First-principles data

When InAl$_3$N$_3$As [No. 160] ((0001)-plane biaxial strain: +1.5%) is calculated with r²SCAN, the softest optical mode frequency at q = 0 (negative if unstable) is 82.71 cm^-1.
We ran GGA-PBEsol on LaTiBiO6 [P312] (on the lattice of LaZrBiO6) and found that its softest optical mode frequency at q = 0 (negative if unstable) is 53.77 cm^-1.
We ran GGA-PBEsol on Heusler TiCu$_2$Al ((001)-plane biaxial strain: +1.6%) and found that its softest optical mode frequency at q = 0 (negative if unstable) is 139.1 cm^-1.
We ran r²SCAN on TaNbMn2 [P4/mmm] (on the lattice of HfNbMn2) and found that its softest optical mode frequency at q = 0 (negative if unstable) is 107.5 cm^-1.
We ran PET-OMAD-S (machine-learned potential) on InAl$_2$NAs$_2$ [No. 71] and found that its softest optical mode frequency at q = 0 (negative if unstable) is 22.25 cm^-1.
When W2NbB2 [P4/mbm] is calculated with HSE, the softest optical mode frequency at q = 0 (negative if unstable) is 88.16 cm^-1.
When Ca$_2$ZnNi$_2$ [No. 71] ((100)-plane biaxial strain: +0.8%) is calculated with r²SCAN, the softest optical mode frequency at q = 0 (negative if unstable) is 98.42 cm^-1.
When Ti3Ta2NbMn3Ru3 [Cmm2] is calculated with HSE, the softest optical mode frequency at q = 0 (negative if unstable) is 124.2 cm^-1.